the (110) ScPdNiGa surface in F-43m, #216 (t_film = 10.9 Å) was studied in SevenNet-l3i5 (machine-learned potential), where its surface energy per unit area equals 0.94 J/m².